DFT results

LAK on r2SCAN geometries gives an In atom (bonded to 6 O; 3.78 Å from the defect) at interstitial H (charge -1; as H on metal; nearest metals In at 1.8 Å, In at 2.2 Å, Ga at 3.0 Å, Zn at 3.6 Å and In at 3.7 Å) in a-In–Ga–Zn–O with cation ratio In:Ga:Zn = 3:2:1 (remark: such values missed their lab check, which had only other elements; a learned potential made the glass; usually not the lowest form at this charge; includes a lasting rearrangement of the glass) a quadrupole coupling C_Q of ¹¹⁵In of -322 MHz. r2SCAN predicts that an In atom (bonded to 5 O at 2.10 to 2.40 Å) in a-In-Ga-O (cation ratio In:Ga = 1:5) (quenched sample no. 4, free of defects) (remark: such values missed their lab check, which had only other elements; a learned potential made the glass) has a quadrupole coupling C_Q of ¹¹⁵In of 208 MHz and a field-gradient asymmetry η of 0.87. r2SCAN predicts that an In atom (bonded to 5 O; to 4 O without the defect; 2.99 Å from the defect) at an O vacancy (charge 0; the missing O was bonded to 1 In and 3 Zn; nearest metals Zn at 1.7 Å, Zn at 1.8 Å, In at 2.2 Å, Zn at 2.7 Å and In at 3.0 Å) in a-In-Zn-O (cation ratio In:Zn = 1:2) (remark: such values missed their lab check, which had only other elements; a learned potential made the glass; it may ionize in a larger cell; includes a lasting rearrangement of the glass) has a quadrupole coupling C_Q of ¹¹⁵In of -286 MHz and a field-gradient asymmetry η of 0.49. r2SCAN predicts that an In atom (bonded to 5 O; 3.90 Å from the defect) at an O vacancy holding one H (charge +1; as H on metal; the missing O was bonded to 1 In and 3 Zn; nearest metals In at 1.8 Å, Zn at 2.1 Å, Zn at 2.3 Å, Zn at 3.1 Å and Zn at 3.3 Å) in a-In-Zn-O (cation ratio In:Zn = 1:1) (remark: such values missed their lab check, which had only other elements; a learned potential made the glass; includes a lasting rearrangement of the glass; the sign means little, as η is near 1) has a quadrupole coupling C_Q of ¹¹⁵In of -292 MHz and a field-gradient asymmetry η of 0.94. HSE06 on r2SCAN geometries gives an In atom (bonded to 6 O; 3.77 Å from the defect) at an O vacancy (charge +2; the missing O was bonded to 2 In and 1 Ga; nearest metals In at 1.4 Å, In at 2.5 Å, Zn at 2.9 Å, Ga at 3.0 Å and Zn at 3.3 Å) in amorphous In-Ga-Zn oxide (In:Ga:Zn = 5:1:3) (remark: such values missed their lab check, which had only other elements; a learned potential made the glass; includes a lasting rearrangement of the glass) a quadrupole coupling C_Q of ¹¹⁵In of -351 MHz. r2SCAN gives an In atom (bonded to 5 O; 3.90 Å from the defect) at an O vacancy with one H 3.6 Å away (charge -1; as H on metal; the missing O was bonded to 2 In, 1 Ga and 1 Zn; the metals nearest to the vacant site are Zn at 1.8 Å, In at 1.8 Å, Zn at 2.5 Å, In at 2.7 Å and In at 3.5 Å) in a-In–Ga–Zn–O with cation ratio In:Ga:Zn = 4:1:1 (remark: such values missed their lab check, which had only other elements; a learned potential made the glass; it may ionize in a larger cell; metals trap two of the electrons, and in HSE06 such forms are almost never as stable as charge +1) a quadrupole coupling C_Q of ¹¹⁵In of -221 MHz and a field-gradient asymmetry η of 0.44. LAK on r2SCAN geometries gives an In atom (bonded to 5 O; 2.52 Å from the defect) at an O vacancy holding two H (charge +2; as one H on metal and a hydroxyl; the missing O was bonded to 2 In and 1 Ga; nearest metals Ga at 1.9 Å, In at 2.7 Å, Ga at 3.0 Å, Ga at 3.2 Å and In at 3.4 Å) in amorphous In-Ga oxide (In:Ga = 1:2) (remark: such values missed their lab check, which had only other elements; a learned potential made the glass) a quadrupole coupling C_Q of ¹¹⁵In of -160 MHz. r2SCAN gives an In atom (bonded to 6 O; 3.60 Å from the defect) at interstitial H (charge +1; as a hydroxyl; nearest metals Zn at 2.3 Å, Ga at 2.5 Å, Ga at 2.6 Å, In at 2.6 Å and In at 2.9 Å) in a-In–Ga–Zn–O with cation ratio In:Ga:Zn = 2:1:3 (remark: such values missed their lab check, which had only other elements; a learned potential made the glass; the sign means little, as η is near 1) a quadrupole coupling C_Q of ¹¹⁵In of -179 MHz and a field-gradient asymmetry η of 0.92. LAK on r2SCAN geometries predicts that an In atom (bonded to 6 O; 3.33 Å from the defect) at two interstitial H from a split H2 (charge 0; as one H on metal and a hydroxyl; the metals nearest to either H are Zn at 1.6 Å, Ga at 2.4 Å, Zn at 2.5 Å, Ga at 2.6 Å and Zn at 2.7 Å) in amorphous InGaZnO4 of low density (5.53 g/cm³) (remark: such values missed their lab check, which had only other elements; a learned potential made the glass) has a quadrupole coupling C_Q of ¹¹⁵In of 136 MHz. LAK on r2SCAN geometries gives an In atom (with a share of the trapped electrons; neighbours O at 2.14, 2.15, 2.18 and 2.32 Å; nearest metal Ga at 2.59 Å; 2.27 Å from the defect) at an O vacancy holding one H (charge -1; as H on metal; the missing O was bonded to 2 In, 1 Ga and 1 Zn; nearest metals Zn at 2.0 Å, Ga at 2.1 Å, In at 2.3 Å, In at 2.5 Å and In at 3.2 Å) in amorphous In-Ga-Zn oxide (In:Ga:Zn = 3:1:1) (remark: such values missed their lab check, which had only other elements; a learned potential made the glass; it may ionize in a larger cell; metals trap two of the electrons, and in HSE06 such forms are almost never as stable as charge +1) a quadrupole coupling C_Q of ¹¹⁵In of 353 MHz and a field-gradient asymmetry η of 0.81. HSE06 on r2SCAN geometries gives an In atom (with a share of the trapped electrons; neighbours O at 2.19, 2.23, 2.27 and 2.29 Å; nearest metal In at 3.10 Å; 3.23 Å from the defect) at interstitial H (charge -1; as a hydroxyl; nearest metals In at 2.7 Å, In at 2.8 Å, Zn at 2.9 Å, In at 3.2 Å and In at 3.3 Å) in amorphous In-Ga-Zn oxide (In:Ga:Zn = 10:1:1) (remark: such values missed their lab check, which had only other elements; a learned potential made the glass; it may ionize in a larger cell; metals trap two of the electrons, and in HSE06 such forms are almost never as stable as charge +1) a quadrupole coupling C_Q of ¹¹⁵In of 281 MHz and a field-gradient asymmetry η of 0.63. HSE06 on r2SCAN geometries predicts that an In atom (bonded to 6 O; 2.80 Å from the defect) at interstitial H (charge -1; as H on metal; nearest metals In at 1.8 Å, In at 2.1 Å, In at 2.8 Å, In at 3.1 Å and In at 3.2 Å) in a-In-Zn-O (cation ratio In:Zn = 5:1) (remark: such values missed their lab check, which had only other elements; a learned potential made the glass; usually not the lowest form at this charge) has a quadrupole coupling C_Q of ¹¹⁵In of 182 MHz. LAK on r2SCAN geometries gives an In atom (neighbours O at 2.02, 2.11, 2.14 and 2.23 Å; nearest metal Ga at 2.95 Å; 2.4 Å from the defect) at an O vacancy (charge +2; the missing O was bonded to 2 In and 1 Ga; nearest metals Ga at 2.0 Å, In at 2.4 Å, In at 2.4 Å, Zn at 3.1 Å and Ga at 3.3 Å) in a-In–Ga–Zn–O with cation ratio In:Ga:Zn = 2:1:2 (remark: such values missed their lab check, which had only other elements; a learned potential made the glass) a quadrupole coupling C_Q of ¹¹⁵In of -302 MHz and a field-gradient asymmetry η of 0.44. HSE06 on r2SCAN geometries gives an In atom (bonded to 6 O; 2.48 Å from the defect) at an O vacancy holding one H (charge +1; as H on metal; the missing O was bonded to 4 In; nearest metals In at 2.0 Å, In at 2.4 Å, In at 2.5 Å, In at 2.6 Å and In at 3.4 Å) in non-crystalline In2O3 (remark: such values missed their lab check, which had only other elements; a learned potential made the glass) a quadrupole coupling C_Q of ¹¹⁵In of 338 MHz. HSE06 on r2SCAN geometries gives an In atom (bonded to 6 O at 2.07 to 2.35 Å) in a-In–Ga–Zn–O with cation ratio In:Ga:Zn = 5:1:6 (quenched sample no. 5, free of defects) (remark: such values missed their lab check, which had only other elements; a learned potential made the glass) a quadrupole coupling C_Q of ¹¹⁵In of -219 MHz. r2SCAN gives an In atom (bonded to 6 O; 3.26 Å from the defect) at an O vacancy with one H 4.1 Å away (charge -1; as H on metal; the missing O was bonded to 1 In and 2 Ga; the metals nearest to the vacant site are In at 1.6 Å, In at 1.6 Å, In at 2.9 Å, In at 3.2 Å and Ga at 3.5 Å) in a-In-Ga-O (cation ratio In:Ga = 2:1) (remark: such values missed their lab check, which had only other elements; a learned potential made the glass; metals trap two of the electrons, and in HSE06 such forms are almost never as stable as charge +1) a quadrupole coupling C_Q of ¹¹⁵In of 243 MHz and a field-gradient asymmetry η of 0.40. r2SCAN predicts that an In atom (bonded to 5 O at 2.07 to 2.25 Å) (the lower in coupling of 2 such) in a-In-Ga-O (cation ratio In:Ga = 1:1) (quenched sample no. 8, free of defects) (remark: such values missed their lab check, which had only other elements; a learned potential made the glass; the sign means little, as η is near 1) has a quadrupole coupling C_Q of ¹¹⁵In of 260 MHz and a field-gradient asymmetry η of 0.97. LAK on r2SCAN geometries gives an In atom (bonded to 5 O; to 6 O without the defect; 2.33 Å from the defect) at an O vacancy (charge +2; the missing O was bonded to 2 In and 2 Zn; nearest metals Zn at 2.3 Å, In at 2.3 Å, In at 2.3 Å, Zn at 2.8 Å and Zn at 3.2 Å) in amorphous In-Ga-Zn oxide (In:Ga:Zn = 1:1:2) (remark: such values missed their lab check, which had only other elements; a learned potential made the glass) a quadrupole coupling C_Q of ¹¹⁵In of 245 MHz. HSE06 on r2SCAN geometries gives an In atom (bonded to 5 O and 1 H; to 6 O without the defect; 2.40 Å from the defect) at an O vacancy holding two H (charge 0; as two H on metals; the missing O was bonded to 4 In; nearest metals In at 1.7 Å, In at 2.4 Å, In at 2.4 Å, In at 2.8 Å and Zn at 3.7 Å) in a-In-Zn-O (cation ratio In:Zn = 2:1) (remark: such values missed their lab check, which had only other elements; a learned potential made the glass; includes a lasting rearrangement of the glass) a quadrupole coupling C_Q of ¹¹⁵In of -92 MHz. r2SCAN gives an In atom (bonded to 6 O at 2.09 to 2.40 Å) in amorphous In-Ga oxide (In:Ga = 3:1) (defect-free, quenched sample 7) (remark: such values missed their lab check, which had only other elements; a learned potential made the glass; the sign means little, as η is near 1) a quadrupole coupling C_Q of ¹¹⁵In of -237 MHz and a field-gradient asymmetry η of 0.90.